First-principles data

| Formula | Symmetry | System | Method | Remark | Result |
|---|---|---|---|---|---|
| aqueous conversion of [Cd(C3H3N2)(H2O)5]⁺ (octahedral, singlet, ligand bound by 1 ring N) to [Cd(C3H3N2)(H2O)4]⁺ (trigonal bipyramidal, singlet, ligand bound by 1 ring N) | - | balanced by liquid water; ligand, in any protonation state: pyrazole | ωB97M-V/SMD//B3LYP-D4 with no outer waters | not checked against measurements | standard-state Gibbs free energy change (25 °C) 4.9 kJ mol⁻¹ |
| wurtzite GaN | P6_3mc | interstitial Ni, charge +2, spin 1, about C3v symmetry, nucleus: Ni with 6 N at 2.08 to 2.33 Å and 6 Ga at 2.29 to 2.63 Å, part of the defect and with the most spin | DD-PBE0 on HSE06 geometries | transition-metal guests' couplings missed their lab check; the orbital term is left out, and may be large | b(⁶¹Ni) (A∥ = a_iso + 2b) 3.82 MHz |
| Si–Si bond breaking by F⁻ attack on Si(SiH3)(OH)F-SiH3 in water (cluster model for Si) | - | 3 further explicit waters, etchant at 1 mol/L, associative path | DLPNO-CCSD(T)/CBS//B3LYP-D4 plus ωB97M-V/SMD solvation | this method missed its lab check | Gibbs free energy of the reactant complex relative to the separated reactants at 25 °C 19.8 kJ mol⁻¹; free-energy difference at 25 °C (first intermediate, an adduct, minus separated reactants) 9.2 kJ mol⁻¹; Gibbs free energy ΔG at 25 °C of the second transition state, in which the Si–Si bond breaks, referenced to infinitely separated reactants 52.2 kJ mol⁻¹; free energy of intermediate 2, with the bond cleaved and a new group on the centre, relative to the isolated reactants at 25 °C 38.1 kJ mol⁻¹; ΔG(TS3, 2 H transfers) vs. separated reactants at 25 °C 51.4 kJ mol⁻¹; ΔG(separated reactants → product complex) at 25 °C -106.4 kJ mol⁻¹ |
| a free-standing (011) film of 8 cation layers cut from monoclinic (P21/c) HfO2 | - | at -1.5% biaxial strain, bare | one-shot HSE06 on r2SCAN+rVV10 orbitals and geometries | not checked against measurements; the k-mesh can miss a band edge | mean electron affinity χ of the two faces, referenced to the bulk conduction band minimum 2.10 eV |
| amorphous In-Ga-Zn-O (In:Ga:Zn = 1:1:2) | - | O atom (bonded to 2 Ga and 1 Zn at 1.84 to 1.96 Å), defect-free, quenched sample 4 | HSE06 on r2SCAN geometries | such values missed their lab check; a learned potential made the glass | ¹⁷O NMR quadrupolar coupling parameter C_Q 5.71 MHz |
| cubic Rh | Fm-3m | [010]-oriented step edge on the (100) face, unreconstructed, one layer high, from the vicinal (501) surface with terraces 9.4 Å wide | r2SCAN+rVV10 on rescaled PBEsol geometries | such dipoles came out smaller than the few measured ones | electric dipole moment of one repeat length of step (positive for work function change ΔΦ < 0) 0.241 D |
| aqueous reaction of NH3 with Si(NH2)2F–NHSiH3 (a molecular model of silicon nitride) to cleave the Si–N linkage | - | 3 further explicit waters, etchant at 1 mol/L, associative path | DLPNO-CCSD(T)/CBS//B3LYP-D4 plus ωB97M-V/SMD solvation | this method missed its lab check; probably overstates the barrier, as another protonated group would leave first; ωB97M-V's Si-N barriers are far below those from measured etch rates | ΔG‡ at 25 °C (maximum rise in G from the reactants or any prior minimum) 94.7 kJ mol⁻¹; log10 k (Eyring, per bond, k in s⁻¹, 25 °C, 1 M etchant) -3.8 |
| tetragonal (P42/nmc) HfO2 with Ti on 6.25% of the cation sites | - | clamped to the polar phase's (111) plane at -3% biaxial strain, in its own lowest orientation, one quasi-random Hf30Ti2O64 cell | r2SCAN+rVV10 | this method missed its lab check; the tetragonal cell is distorted, and is tetragonal only on average; linear only in small fields | tr(ε^S)/3 (static, relative) 39.5; static relative permittivity perpendicular to the film plane, strain held fixed, 4-fold axis inclined about 55° to the normal 48.0; lowest principal static dielectric constant at constant strain 15.5; intermediate principal low-frequency dielectric constant at constant strain, ionic plus electronic 38.6; greatest principal value of the static relative permittivity tensor at zero strain change 64.2 |